First-principles data

r2SCAN run on tetragonal BaNi2P4 (remark: elastically unstable) finished: C11 = 109 GPa, C12 = 146 GPa, C13 = 71.2 GPa, C33 = 170 GPa, C44 = 66.7 GPa, C66 = 49.7 GPa
r²SCAN+rVV10 run on triclinic C28H32O4S2 (P-1) finished: C44 = 7.4 GPa, C55 = 9.3 GPa, C66 = 9.5 GPa, C14 = -0.3 GPa, C15 = 2.4 GPa, C16 = -1.0 GPa
r²SCAN+rVV10 run on Sc(NH3)Cl3 (P-1) finished: C11 = 34.3 GPa, C12 = 7.0 GPa, C13 = 10.4 GPa, C22 = 31.2 GPa, C23 = 11.9 GPa, C33 = 33.1 GPa
r2SCAN run on cubic HfPdPtIn (F-43m) finished: C11 = 191 GPa, C12 = 165 GPa, C44 = 70.2 GPa
r²SCAN+rVV10 run on orthorhombic ScSeBr (Pmmn) finished: C44 = 15.0 GPa, C55 = 11.0 GPa, C66 = 28.3 GPa
r2SCAN run on Ruddlesden–Popper NaSmTiO4 (P4/nmm) finished: C11 = 227 GPa, C12 = 56.0 GPa, C13 = 102 GPa, C33 = 166 GPa, C44 = 53.8 GPa, C66 = 76.5 GPa
r2SCAN run on monoclinic BaTiGe2O7 (C2) finished: C46 = 10.1 GPa
r2SCAN run on YZrO3 (C2) finished: C11 = 290 GPa, C12 = 115 GPa, C13 = 118 GPa, C22 = 274 GPa, C23 = 109 GPa, C33 = 267 GPa
r2SCAN run on monoclinic Mg2InSi (P21/m) finished: C44 = 28.8 GPa, C55 = 25.6 GPa, C66 = 21.1 GPa, C15 = -2.4 GPa, C25 = 2.9 GPa, C35 = -0.6 GPa
r²SCAN+U run on monoclinic Sr2MnSn2O8 (C2/m) finished: C46 = -6.5 GPa
r2SCAN run on tetragonal CaNiZnGe2 (I-4m2) finished: C11 = 155 GPa, C12 = 31.8 GPa, C13 = 64.3 GPa, C33 = 156 GPa, C44 = 42.9 GPa, C66 = 31.8 GPa
r2SCAN run on monoclinic TaPd2Cu2 (C2/m) finished: C46 = 5.5 GPa
r2SCAN run on orthorhombic YBiO3 (Pnma) finished: C11 = 213 GPa, C12 = 75.1 GPa, C13 = 83.7 GPa, C22 = 179 GPa, C23 = 96.0 GPa, C33 = 206 GPa
r2SCAN run on CaPtCuAl5 (Imm2) finished: C44 = 52.1 GPa, C55 = 55.2 GPa, C66 = 65.2 GPa
r2SCAN run on orthorhombic Zr4SiN2 (Cmcm) finished: C11 = 306 GPa, C12 = 127 GPa, C13 = 116 GPa, C22 = 282 GPa, C23 = 135 GPa, C33 = 319 GPa
r2SCAN run on SrIrO3 (Cmcm) finished: C44 = 75.3 GPa, C55 = 63.9 GPa, C66 = 80.7 GPa